Calculated properties

Q: What does DFT (r2SCAN) give for KLiCuTaS4 in Ama2, No. 40?
A: The volume is 25.2 Å3/atom.

Q: What does DFT (r2SCAN) give for Co3Ni2Pt4 in C2/m?
A: The volume is 13.1 Å3/atom.

Task: estimate the vdW-DF-cx result for TaSeCl in P31m, No. 157.
Answer: volume 21.5 Å3/atom

Task: estimate the DFT (r2SCAN) result for Sc3Si2S in Pmmn, No. 59.
Answer: volume 18.0 Å3/atom

Q: What does r2SCAN+rVV10 give for CuSbP2 in I-42d, No. 122?
A: The volume is 21.0 Å3/atom.

Task: estimate the DFT (r2SCAN) result for Zr8O2N7 in R-3m, No. 166.
Answer: volume 12.4 Å3/atom

Task: estimate the DFT (r2SCAN) result for K2MnPt9Si5 in C2, No. 5.
Answer: volume 18.7 Å3/atom

Q: What does r2SCAN+rVV10 give for GdHg8P15 in P1?
A: The volume is 22.4 Å3/atom.

Q: What does DFT (r2SCAN) give for Ba2Sr4C9 in C2/m?
A: The volume is 18.6 Å3/atom.

Task: estimate the r2SCAN+rVV10 result for PbSnNb2S4 in P-3m1, No. 164.
Answer: volume 21.3 Å3/atom

Task: estimate the r2SCAN+rVV10 result for La6RuBi3Se2 in C2/m, No. 12.
Answer: volume 31.9 Å3/atom

Task: estimate the r2SCAN+rVV10 result for zincblende MgSe.
Answer: volume 26.0 Å3/atom

Q: What does DFT (r2SCAN) give for AgPaO3 in R-3c, No. 167?
A: The volume is 14.8 Å3/atom.

Task: estimate the r2SCAN+rVV10 result for YAl3I12 in R3c.
Answer: volume 40.2 Å3/atom

Task: estimate the DFT (r2SCAN) result for BaOs2Si2 in I4/mmm.
Answer: volume 20.5 Å3/atom

Q: What does DFT (r2SCAN) give for PtV26N27 in P-6m2, No. 187?
A: The volume is 8.6 Å3/atom.